Computed values

formula  space group  case  functional  E_f [eV]
Pd₂AuAgSn₄  #10  neutral point defect Au_Sn (next to 1 Ag, 2 Au and 3 Pd), 32-atom cell, chemical potentials of the pure elements  r2SCAN meta-GGA  0.81